According to harmonic transition-state theory on optB88-vdW//rev-vdW-DF2, the reaction HCHO* → CH2* + O* on Mo(110) precovered with 2.3 acac per nm² (1.75 nm² cell, acac: acetylacetonate) (remark: the same calculation in rev-vdW-DF2 missed its lab check on clean surfaces' barriers; the layer has a lower arrangement that the search missed; any barrier to entering the layer is left out) has a decadic logarithm of the reactive sticking coefficient at 300 °C in the absence of blocking by the layer of 0.0.

At the HSE06 on r2SCAN geometries level, a Zn atom (bonded to 4 O at 1.90 to 2.10 Å) in amorphous Ga-Zn oxide (Ga:Zn = 1:2) (defect-free, quenched sample 7) (remark: such values missed their lab check; a learned potential made the glass; the sign means little, as η is near 1) shows a QCC C_Q for Zn-67 of -20.0 MHz.

According to ωB97M-V//ωB97X-D3(BJ), the gas-phase protolysis WBr5 + CH3CH2OH → W(CH3CH2O)Br4 + HBr (remark: this method missed its lab check on transition metals' reaction enthalpies; strong spin-orbit coupling is left out) has a ΔH<sub>rxn</sub> at 298 K of -59.5 kJ/mol, a ΔG<sub>rxn</sub> (100 °C, 1 bar) of -52.7 kJ/mol, a ΔG<sub>rxn</sub> (200 °C, 1 bar) of -50.4 kJ/mol, a ΔG<sub>rxn</sub> (300 °C, 1 bar) of -48.2 kJ/mol and a ΔG<sub>rxn</sub> (400 °C, 1 bar) of -46.1 kJ/mol.

According to r2SCAN+rVV10, tetragonal (P42/nmc) HfO<sub>2</sub> co-doped with 3.12 at.% Sc and 3.12 at.% P (cation basis) (zero pressure, one Hf<sub>30</sub>ScPO<sub>64</sub> SQS) has an effective coordination number of scandium of 6.5, a mean bond distance of Sc to its bonded neighbours of 2.166 Å, an effective coordination number of hafnium of 6.5, a mean bond distance of Hf to its bonded neighbours of 2.128 Å, an effective coordination number of phosphorus of 4.0 and a mean bond distance of P to its bonded neighbours of 1.563 Å.

According to HSE06, Ir on Ga's site in β-Ga2O3 in C2/m (charge +1, spin 1/2, on the Ga site with 6 O at a mean 2.00 Å, about Cs symmetry, nucleus: Ga with 4 O at 1.82 to 1.88 Å, 3.37 Å from the atom with the most spin, mean of 2 alike) has a Voronoi atomic spin population ρ of 0.000 electrons, an integrated s spin density inside the atomic PAW sphere of -0.001 electrons, a N<sub>p</sub>↑ − N<sub>p</sub>↓ in the atom's PAW sphere of -0.002 electrons and a d-orbital spin population in the atom's PAW sphere of 0.001 electrons.

According to r²SCAN, Ge at the Ru(0001)/bcc Ta(110) coincidence interface (one solute atom per 0.76 nm², with Ta strained 0.2% and -1.8% to fit a 6:5 surface-cell match at 19.5° rotation) (remark: this method missed its lab check; an idealized interface, with no sites tried inside the Ta; the conductor would break within itself first) has a solute-induced change in the work of separation per solute atom in the Rice-Wang model, solute on the Ta side after fracture (negative = embrittling) of -0.60 eV and an areal change in interface separation energy caused by the solute, solute left on the Ta surface of -0.13 J/m^2.

At the ωB97M-V//ωB97X-D3(BJ) level, the gas-phase dissociative ionization e⁻ + IrCp(CO)(thf) → IrCp(CO)⁺ + THF + 2 e⁻ (thf: tetrahydrofuran) (remark: not checked against measurements) shows a 0 K thermochemical threshold energy of 8.04 eV.

At the RPBE//rev-vdW-DF2 level, SiHCl<sub>3</sub>* dissociation into SiCl<sub>3</sub>* and H* on the Si-terminated (112) surface of tetragonal WSi<sub>2</sub> with 6.4 preadsorbed Br atoms per nm² (simulation cell of 1.24 nm² in the surface plane) (remark: the layer has a lower arrangement that the search missed; the barrier may be too high, as the path starts above the reactants' lowest state; the surface itself rearranges; the layer rearranges into a higher form than its reference, and a lower one may exist) shows a saddle-point energy with respect to the gaseous reactant of 2.85 eV and a transition-state energy relative to that on the clean surface, both referenced to the gas phase of 1.99 eV.